Simulation summary

LAK run on Ti4Ta2NbMoC8 [Pm] (remark: doubtful: it includes the strain energy of another functional's geometry) finished: E_mix (ref. Ti2TaNbC4 and Ti2TaMoC4, both R3m) = -1.143 meV per atom